DFT results

1. amorphous SiO2 with a surface OH concentration of 4.1 per nm², reaction O-H* + O-GeI3* → (O)2GeI2* + HI (later ligand exchange; following O-H* + GeI4 → O-GeI3* + HI; the grafted Ge is bonded to one O of the surface), slab model with a 1.45 nm² lateral cell: transition-state theory on ωB97M-V//r2SCAN+rVV10 (remark: r2SCAN+rVV10 missed its lab check on barriers; one patch of a glass that a learned potential made) log10(k/s⁻¹) at 100 °C -7.8, log10(k/s⁻¹) at 200 °C -3.7, log10(k/s⁻¹) at 300 °C -1.0, log10(k/s⁻¹) at 400 °C 0.9